First-principles data

compound; symmetry; system; method; remark; result
Au2Ti; I4/mmm; -; DFT-HSE06; -; net magnetic moment 0.26 μB/atom
BiSbS2I2; Pmn2_1; free-standing 2D crystal, 1 layer thick; DFT (LDA); doubtful: the k-points may have missed a band edge, or a crossing of bands; ionization energy 5.69 eV
3C-SiC; F-43m; Br substituting for C, 6.25% Br; DFT-PBEsol; -; calculated gap between filled and empty levels 0.000 eV
Ag3Te; C2/m; neutral point defect v_{Ag} (site 2 of 3), 32 atoms/cell; DFT-PBEsol; -; "mean outward shift of the defect site's first shell of neighbours -0.023 Å; largest shift of a host atom 0.142 Å"
Ga4CuAg; P4/mmm; point defect Pb_{Ag}, 1 of 4 replaced; DFT-r2SCAN; -; density of states within about 0.4 eV of the Fermi level 0.281 states/eV per atom
Ni2Ru2W; Fmm2; -; DFT-r2SCAN; -; volume 12.8 Å³/atom
Ru6V5Si; Cmmm; neutral point defect Va_{V} (next to 8 Ru), 36 atoms/cell; r2SCAN+SOC; -; density of states within about 0.4 eV of the Fermi level 0.909 states/eV per atom
UHfN2; P4/mmm; -; MACE-MPA-0 (machine-learned potential); -; volume 13.1 Å³/atom
RhTiAs; Pnma; -; HISS; doubtful: the average over energy may be far from the value at the Fermi level itself, and can even change the other way; density of states within about 0.4 eV of the Fermi level 0.196 states/eV per atom
Hg2Zn3Se4Te; R3m; (010) surface, 4.2 Å film; DFT-HSE06; -; "mean distance to the nearest neighbour 2.469 Å; distance between the film's outermost nuclei 2.722 Å; shortest distance between two atoms 2.383 Å"
Sn2InAg; P4/mmm; -; MS-B86bl; -; "density of states within about 0.2 eV of the Fermi level 0.405 states/eV per atom; mean Fermi velocity 9.640 10⁵ m/s"
Mo3NbS2Se6; P3m1; neutral point defect v_{S} (site 1 of 2), 36 atoms/cell; GFN1-xTB (tight binding); doubtful: it relaxed to a cell whose proportions differ from the given one's by over 8%; density of states within about 0.4 eV of the Fermi level 0.416 states/eV per atom
ZnPd3Mg2; P4/mmm; -; PET-OMat-S (machine-learned potential); -; volume 15.6 Å³/atom
Pt2FeW; I4/mmm; (100) surface plane, 5.7 Å thick film; DFT-r2SCAN; -; net magnetic moment 0.76 μB/atom
ordered Si0.5Sn0.5; Fmmm; -; DFT (LDA); -; density of states within about 0.4 eV of the Fermi level 0.142 states/eV per atom
Rb3NbSe3Te; R3m; neutral Rb interstitial, 32-atom cell, from the pure elements; DFT-PBEsol; -; formation energy 0.37 eV